First-principles data

With r2SCAN meta-GGA, we obtain for HfPd3Al2 (space group P-3m1) a density of states within about 0.4 eV of the Fermi level of 0.429 states/eV per atom.
Calculations on Co substituting for As (6-fold site) in α-As2Te3 (space group C2/m) (1 in 12) with MACE-MPA-0 (machine-learned potential) (remark: doubtful: it includes the strain energy of another functional's geometry) yield a substitution energy of 0.0 eV.
With TM, we obtain for Ti replacing Sc (6-fold site) in IrSc₂ (space group Fd3̄m, No. 227) (1 in 16) a substitution energy of -0.4 eV.
With DFT-LDA, we obtain for the (100) surface of BaSrBiF2 (space group I4mm) (8.2 Å film) (remark: doubtful) a density of states within about 0.2 eV of the Fermi level of 0.343 states/eV per atom.
Calculations on Br₃FeTl(001) surface (space group Pnma, No. 62) (22.6 Å film) with optPBE-vdW yield an ionization energy of 4.8 eV.
With r2SCAN meta-GGA, we obtain for IrLaO₆Sb(112̄0) surface (space group P312, No. 149) (5.3 Å film) a surface energy of 1.2 J/m2.
With HSE06 hybrid DFT, we obtain for AuTa₃V₈ (space group P3m1, No. 156) an elastic constant C33 of 320.6 GPa, an elastic constant C44 of 64.59 GPa and a Poisson's ratio (Hill average) of 0.351.
With r2SCAN meta-GGA, we obtain for Ta replacing Zr in Co₂Ir₂TiZn₂Zr (space group P4̄m2, No. 115) (1 in 4) a lattice constant a of 4.251 Å, a lattice constant c of 6.111 Å, a mean distance from the doped site to its 8 nearest neighbours of 2.613 Å and a change in volume per atom of -0.749 %.